{"formula": "BaPtTeO6", "sg": "P312", "xc": "r2SCAN", "enthalpy of formation [eV/atom]": -1.56}
{"formula": "Sr3MnAs3", "sg": "#62", "case": "at 300 K", "xc": "r2SCAN+rVV10", "remark": "metallic, and in good metals electrons carry most of the heat; the lattice part leaves out scattering by electrons, so may be too high", "a-axis phonon thermal conductivity κph [W/m-K]": 0.89, "phonon thermal conductivity along b [W/m-K]": 2.3, "LTC along the c-axis [W/m-K]": 1.2}
{"formula": "sodalite-type Ca4Al6O13", "case": "holes", "xc": "r2SCAN + SOC", "remark": "The holes are so heavy that they may hop rather than move in bands, which the calculation assumes", "peak thermoelectric power factor per relaxation time at room temperature [×10¹⁰ W/(m K² s)]": 1.5, "peak thermoelectric power factor per relaxation time at 600 K [×10¹⁰ W/(m K² s)]": 1.9, "peak thermoelectric power factor per relaxation time at 900 K [×10¹⁰ W/(m K² s)]": 3.2}
{"formula": "Sc3CrO6", "sg": "#148", "case": "at 600 K", "xc": "r2SCAN+U", "κL [W/m-K]": 8.6, "monoisotopic lattice thermal conductivity [W/m-K]": 8.6, "lattice thermal conductivity of a polycrystal with 100 nm grains [W/m-K]": 6.4, "thermal diffusivity α (lattice only) [mm²/s]": 2.6, "CV [MJ/(m³ K)]": 3.36, "specific-heat-weighted anharmonic phonon linewidth in percent of frequency": 2.3}